Simulation summary

Q: What does DFT-LDA give for CaSi6 (calcium silicide) (space group Cmcm, #63)?
A: The ΔEf is -0.12 eV atom⁻¹.

Task: estimate the PET-OMat-S (machine-learned potential) result for γ′-Co3Nb.
Answer: atomic volume 12.1 Å³ per atom

Q: What does DFT-LDA give for HfTa2Fe intermetallic (space group P4/mmm, #123)?
A: The density of states within about 0.2 eV of the Fermi energy is 0.881 states/eV per atom, the average band velocity magnitude at EF is 3.540 10⁵ m/s, the spin polarisation in the vicinity of the Fermi level is -0.07 % and the largest single-site spin moment (m_max) is 0.545 μB.

Task: estimate the DFT (PBE) result for LaRu2Ge2 (lanthanum ruthenium germanide) (space group I4/mmm, #139) ((110)-plane biaxial strain: +1%).
Answer: atomic volume 19.6 Å³ per atom

Task: estimate the DFT (PBE) result for Ni2SO (space group P4/mmm, #123) (remark: doubtful).
Answer: compression modulus 162 GPa

Q: What does MACE-MPA-0 (machine-learned potential) give for In2ScAlO6 (space group P-6m2)?
A: The c44 is 81.12 GPa, the Poisson's ratio (Hill) is 0.311, the longitudinal acoustic velocity (polycrystalline average) is 6.835 km/s, the polycrystalline transverse sound velocity is 3.578 km/s and the Debye characteristic temperature from elastic data is 516.6 K.

Q: What does DFT (PBE) give for Nb2CN (space group P-3m1, #164)?
A: The atomic volume is 11.0 Å³ per atom.

Q: What does DFT (PBE) give for Mg2ScNbO6 (magnesium scandium niobium oxide) (space group P4/mmm, #123)?
A: The electron effective mass is 0.30 m_e.

Task: estimate the MACE-MPA-0 (machine-learned potential) result for PbCdSe2 (lead cadmium selenide) (space group P3m1, #156) (remark: without LO-TO splitting).
Answer: top zone-centre optical mode 154 1/cm

Q: What does MACE-MPA-0 (machine-learned potential) give for Sr2ZrRuO6 (strontium zirconium ruthenium oxide) (space group I4/m, #87) (remark: without LO-TO splitting)?
A: The top zone-centre optical mode is 720 1/cm.

Task: estimate the SevenNet-l3i5 (machine-learned potential) result for SrAl2HfO6 (strontium aluminum hafnium oxide) (space group R32, #155) (under 8 GPa).
Answer: atomic volume 9.9 Å³ per atom

Task: estimate the DFT (PBE) result for ordered PbS0.5Se0.5 (space group R-3m, #166).
Answer: ΔEf -0.56 eV atom⁻¹

As measured, AlPO4 (phase not stated) has an optical gap of 8.1 eV.
Q: What does HSE06@PBE give for aluminum orthophosphate (space group P63mc, #186)?
A: The computed electronic band gap is 7.10 eV.

Task: estimate the DFT (r2SCAN) result for Ti3WCN3 (space group P3m1, #156) (under uniaxial strain of +1.5% in the [11-20] direction).
Answer: density of states within about 0.2 eV of the Fermi energy 0.650 states/eV per atom

Task: estimate the DFT (r2SCAN) result for SnSi2CGe2 (space group P3m1, #156) ((0001)-plane biaxial strain: -1%).
Answer: atomic volume 19.1 Å³ per atom

Q: What does DFT (PBE) give for ZrHfSi2O8 (space group I-4m2, #119) (remark: doubtful)?
A: The reciprocal of the direction-averaged inverse hole effective mass is 2.371 m_e.

Task: estimate the MACE-MPA-0 (machine-learned potential) result for TaWC (tantalum tungsten carbide) (space group C2/m, #12).
Answer: ΔEf -0.35 eV atom⁻¹

Task: estimate the DFT (PBE) result for ordered In0.25Al0.75P (space group R3m, #160) ((10-10)-plane biaxial strain: +0.75%).
Answer: length of lattice vector c 39.26 Å, density ρ 2.966 g cm⁻³, mean nearest-neighbour (NN) spacing 2.409 Å, d_min(In–first shell) 2.508 Å, distance from In to its farthest first-shell neighbor 2.586 Å and out-of-plane strain ε⊥ for the (10-10) orientation -0.494 %

Q: What does DFT (PBEsol) give for LISe (space group P3m1, #156)?
A: The compression modulus is 31 GPa.

Task: estimate the SevenNet-l3i5 (machine-learned potential) result for zinc blende Si0.5Ge0.5 (space group F-43m, #216).
Answer: ΔEf 0.02 eV atom⁻¹

Task: estimate the SevenNet-0 (machine-learned potential) result for In3Cu5O4 (indium copper oxide) (space group Cm, #8) ((010)-plane biaxial strain: -3%).
Answer: energy difference ΔE with respect to the unstrained lattice 3.546 meV/atom and half-trace of the in-plane stress tensor (compression negative) -1.092 GPa

Measurements on FeSe2 (Pnnm) find a band gap of 0.9 eV.
Task: estimate the TPSS result for marcasite-type iron diselenide (remark: doubtful).
Answer: computed electronic band gap 0.48 eV

Q: What does DFT (r2SCAN) give for Sn2GePb7 (space group Imm2)?
A: The atomic volume is 38.5 Å³ per atom.

Q: What does DFT (PBEsol) give for In2GaAlP4 (space group P-4m2)?
A: The ΔEf is -0.33 eV atom⁻¹.